DFT results

## tetragonal AlSr3O4F [No. 140], (1 1 1)-oriented surface
r2SCAN results
surface energy: 1.06 J/m2

## TaFeGe [Pnma], (112) surface
r2SCAN results
surface energy: 1.89 J/m2

## tetragonal YLiAsH [No. 129], (0 0 1)-oriented surface
r²SCAN+rVV10 results
surface energy: 0.58 J/m2

## TiV5 [C2/m], (101) surface
PBEsol results
surface energy: 2.48 J/m2

## ilmenite cobalt titanate, (20-25)-oriented surface
r2SCAN results
surface energy: 1.12 J/m2

## Ti2Pd2Au [Cmcm], (110) surface
r2SCAN results
surface energy: 1.83 J/m2

## rhombohedral barium bismuth oxide Ba3Bi2O8 [No. 166], (10-11)-oriented surface
r²SCAN+rVV10 results
surface energy: 0.70 J/m2

## A15 SnTa3, (1 1 0)-oriented surface
r2SCAN results
surface energy: 2.22 J/m2

## hexagonal thulium platinum boride TmPt2B [No. 180], (10-10)-oriented surface
r2SCAN results
surface energy: 1.88 J/m2

## breyite (calcium metasilicate) [No. 2], (0 0 1)-oriented surface
r2SCAN results
surface energy: 0.50 J/m2

## orthorhombic PrAsTe [No. 62], (1 0 1)-oriented surface
r2SCAN results
surface energy: 0.68 J/m2

## orthorhombic Ta-V-Ni compound TaVNi [No. 38], (1 1 3)-oriented surface, no spin
r2SCAN results
surface energy: 2.92 J/m2

## monoclinic Ca2Ba3Si2N6 [No. 15], (1 1 -1)-oriented surface
r2SCAN results
surface energy: 0.76 J/m2

## cubic perovskite potassium calcium chloride, (1 1 0)-oriented surface
r²SCAN+rVV10 results
remark: perhaps lowered by a distortion
surface energy: 0.29 J/m2

## orthorhombic barium cadmium sulfide Ba2CdS3 [No. 62], (1 0 1)-oriented surface
r²SCAN+rVV10 results
surface energy: 0.68 J/m2

## monoclinic NiWO4 (nickel tungstate) [No. 13], (1 1 -1)-oriented surface
r²SCAN+U results
surface energy: 0.92 J/m2

## Ni2RhP [Cmcm], (130) surface, no spin
r2SCAN results
surface energy: 1.85 J/m2

## tetragonal calcium nickel arsenide CaNi4As3 [No. 123], (1 0 3)-oriented surface, no spin
r2SCAN results
surface energy: 0.68 J/m2

## monoclinic lithium bismuth oxide Li3BiO4 [No. 13], (0 1 1)-oriented surface
r2SCAN results
surface energy: 0.85 J/m2

## Ca6VO8 [Fm-3m], (100) surface
r2SCAN results
surface energy: 0.71 J/m2

## Tb3Rh7Si4 [C2/m], (001) surface
r2SCAN results
surface energy: 1.80 J/m2

## Sc2Ni2Sn [P4/mbm], (211) surface, no spin
r2SCAN results
surface energy: 1.42 J/m2

## tetragonal Ca-Fe-Al compound CaFe4Al8 [No. 139], (1 0 0)-oriented surface
r2SCAN results
surface energy: 1.53 J/m2

## cubic calcium zinc nitride Ca6Zn2N [No. 225], (1 0 0)-oriented surface
r2SCAN results
surface energy: 0.54 J/m2

## SrSc2F8 [I-42m], (001) surface
r2SCAN results
surface energy: 0.58 J/m2

## monoclinic Cd3Mg2TeS4 [No. 4], (1 0 0)-oriented surface
r2SCAN results
surface energy: 0.42 J/m2

## tetragonal palladium indium oxide Pd2InO4 [No. 88], (1 1 0)-oriented surface
r²SCAN+rVV10 results
surface energy: 1.85 J/m2

## YAsTe [Pnma], (101) surface
r2SCAN results
surface energy: 0.66 J/m2

## monoclinic Pb2SiSe4 [No. 14], (1 0 -1)-oriented surface
r²SCAN+rVV10 results
surface energy: 0.31 J/m2

## rhombohedral GeI3 [No. 148], (22-49)-oriented surface
r²SCAN+rVV10 results
surface energy: 0.13 J/m2

## tetragonal Rh-Cu compound RhCu8 [No. 139], (1 0 0)-oriented surface
r2SCAN results
surface energy: 1.83 J/m2

## orthorhombic thorium nickel germanide Th4NiGe8 [No. 25], (0 1 3)-oriented surface, no spin
r2SCAN results
surface energy: 1.14 J/m2